Computed values

Within HSE06-D3(BJ)//r2SCAN+rVV10, the reaction MoO2Cl2 → MoO2Cl* + Cl* (dissociative adsorption) on bare amorphous InGaZnO4 (1.16 nm² cell) (remark: not checked against measurements; one patch of a glass that a learned potential made) is found to have a binding energy of the reactant to the surface (negative if bound) of -2.97 eV, a reaction energy ΔE (separated reactants → product) of -2.57 eV and a reaction energy (from the separated reactants to the product, at the best site found) of -3.52 eV.
aqueous [Cu(NO3)(OH)]⁻ (linear, singlet, ligand bound by 1 O; ligand, in any protonation state: nitrate) was studied in B3LYP-D4/C-PCM with no outer waters, where its internuclear distance between the most positively charged H and the O bonded to it equals 0.969 angstrom, its ZPE equals 72.4 kJ/mol and its coordination number of the Cu center equals 2.
BF$_3$ on a hydroxylated hexagonal La$_2$O$_3$(0001) slab with 10.0 surface OH per nm² (coverage 0.83 per nm², intact) was studied in r2SCAN+rVV10 (remark: one of several forms of this termination; the surface is metastable, as it has a lower form), where its substrate deformation energy E$_{def}$,sub equals 0.67 eV, its adsorbate preparation energy equals 2.14 eV, its E$_{int}$ between the deformed adsorbate and surface equals -5.28 eV, its dispersion component of the adsorption energy from the nonlocal correlation functional equals -0.21 eV, its change in zero-point vibrational energy on adsorption equals 0.03 eV and its maximum harmonic frequency of the adsorbate equals 1163 cm^-1.
a free-standing (001) slab of polar orthorhombic (Pca21) ZrO$_2$ with 4 cation layers (polar axis c, with 2 H2O taken up on each face and 1 × (H⁺ taken off on the positive face and H⁺ added on the negative face) per 27 Å² cell) was studied in r2SCAN+rVV10 (remark: not checked against measurements), where its average bond length of 3-fold coordinated O at the negative polar surface equals 2.11 angstrom, its average Bader charge of O bonded to 3 cations at the negative polar face equals -1.32 e, its average bond length of 4-fold coordinated O at the negative polar surface equals 2.20 angstrom, its average Bader charge of O bonded to 4 cations at the negative polar face equals -1.35 e, its average M–OH bond length for OH attached to 1 metal center at the P− surface equals 2.16 angstrom and its average QTAIM charge of OH with 1 cation neighbor at the surface with negative polarization charge equals -0.70 e.
Within r2SCAN+rVV10 on rescaled rev-vdW-DF2 geometries, Ge in place of one Pd atom in the top plane of the Pd(111) surface (remark: the same calculation in rev-vdW-DF2 missed its lab check on pure metals) is found to have an E$_{sub}$ (Ge replacing Pd, solid Ge and Pd as references) of -2.15 eV and a seg. energy (ref. like site at depth 4.5 Å, negative favors this site) of -0.38 eV.
the gas-phase dissociative ionization e⁻ + FeCpH(CO) → FeH(CO) + Cp⁺ + 2 e⁻ was studied in ωB97M-V//ωB97X-D3(BJ) (remark: not checked against measurements), where its thermodynamic threshold energy at 0 K equals 11.45 eV.
Within B3LYP-D4/C-PCM, the second transition state in the aqueous oxidation of the Ge-H bond of Ge(OH)3-H by H2O2 (3 further explicit waters, etchant at 1 mol/L, multistep oxidation; at this point: H-O forms, Ge-H breaks and O-O breaks) is found to have a Ge–H distance to the leaving group of 1.613 angstrom and an absolute value of the imaginary frequency of 718 cm^-1.
Within DD-PBE0 on HSE06 geometries, N at the O position (N$_\text{O}$) in cubic Y$_2$O$_3$ (charge +3, spin 1, about C1 symmetry, nucleus: Y with 5 O at 2.12 to 2.28 Å and 1 N at 2.68 Å, 2.68 Å from the atom with the most spin) (remark: this charge is never the stable one) is found to have a ∫(ρ↑ − ρ↓) dV over the atom's Voronoi cell of 0.011 electrons.
The reaction OH* + Hacac → acac* + H2O (Hacac = acetylacetone (enol)) on amorphous Al$_2$O$_3$ with 7.2 OH per 100 Å² of surface (1.11 nm² cell) was studied in rev-vdW-DF2//r2SCAN+rVV10 (remark: not checked against measurements; one patch of a glass that a learned potential made; the slab has a lower form), where its overall energy change from isolated reactants to isolated products (with annealing of the surface) equals -0.33 eV.
Within HSE06-D3(BJ)//r2SCAN+rVV10 with a ωB97M-V cluster correction, the etch step (*N)2(*NH)SiBr + HF(g) + H2O(g) → (*N)2SiBrF···*NH2 + H2O(g) (HF adding across the Si-N back bond (to *NH), with H2O as the proton's relay) on β-Si3N4(0001) with 6.0 NH2 and 6.0 NH per nm² (1.50 nm² cell) (remark: not checked against measurements; other bonds change too; the product isn't quite the equation's) is found to have an overall reaction energy (isolated reactants to isolated products) of -1.19 eV, an adsorbed product complex energy with respect to the isolated reactants of -1.75 eV and a desorption energy of the gas-phase product of 0.56 eV.
Within HISS, H interstitial close to the Si(110)/SiO$_2$ interface (5.2 Å into the amorphous SiO2 from interface 2, bonded to 1 O at charge +1, bonded to 1 Si at charge -1) (remark: one site in one model; one charge is only metastable; a lower state of another sort isn't counted; its depth differs with its charge; the same calculation in HSE06 missed its lab check) is found to have a thermodynamic transition level ε(+1/0) relative to the Si valence band maximum of 2.11 eV.
Within transition-state theory on r2SCAN+rVV10 (no better than guessing on published processes), the initial uptake of tetrakis(dimethylamido)hafnium with no inhibitor on bare W(110) versus hydroxylated wurtzite ZnO(0001), with 5.6 bridging OH per nm² (precursor at 10 Pa) (remark: this method missed its lab check on sticking probabilities; first steps on ideal surfaces, not a film's selectivity; this approach missed its lab check on selectivity; uptake on W(110) may be too high; uptake on ZnO may be too high) is found to have a base-10 logarithm of the uptake rate on W(110) relative to ZnO at 150 °C of 0.0, a base-10 logarithm of the uptake rate on W(110) relative to ZnO at 250 °C of 0.0 and a base-10 logarithm of the uptake rate on W(110) relative to ZnO at 350 °C of 0.0.
Within TASK on r2SCAN geometries, germanium-doped In$_2$O$_3$ (Ia-3) containing 9.5×10²⁰ cm⁻³ of substitutional Ge_In (3.12% of that sublattice) (periodic array of neutral dopants, site beside 6 O, at the undoped r2SCAN lattice, site symmetry -3, no spin-orbit coupling) (remark: not checked against measurements; another form is close in energy, and other methods may prefer it) is found to have a Fermi level relative to the conduction band minimum in the rigid-band model of the undoped host with the same number of electrons of 1.110 eV and a g(E$_F$) of the undoped host in the rigid-band model at equal electron concentration of 1.6e+21 per eV per cm³.
Ru on Al's site in AlSb (F-43m) was studied in r2SCAN+rVV10, where its QTAIM charge of the Ru atom with the defect in the +1 charge state equals -0.20 e and its QTAIM charge of the Ru atom with the defect in the 0 charge state equals -0.21 e.
An interstitial Ta atom (Ta$_\text{i}$) in Hf1 O2 (Pca2$_1$) was studied in r2SCAN, where its QTAIM charge of the Ta atom with the defect in the +5 charge state equals 2.91 e, its QTAIM charge of the Ta atom with the defect in the +4 charge state equals 2.56 e, its QTAIM charge of the Ta atom with the defect in the +3 charge state equals 2.17 e, its QTAIM charge of the Ta atom with the defect in the +2 charge state equals 1.78 e, its QTAIM charge of the Ta atom with the defect in the +1 charge state equals 1.47 e and its QTAIM charge of the Ta atom with the defect in the -1 charge state equals 0.94 e.
Rh on W's site in 2H-WS2 (P63/mmc) was studied in DD-RSH-CAM, where its full width at half maximum of the emission band at room temperature for electron capture at charge 0 equals 0.19 eV.